With the relaxation of a second structure type (r²SCAN+rVV10), we obtain for CsScO2 [I-42d] a computed change in the Kohn–Sham gap on adopting the α-NaFeO2 structure type of -1.80 eV and a volume change on transformation to the α-NaFeO2-type structure of -21.5 %.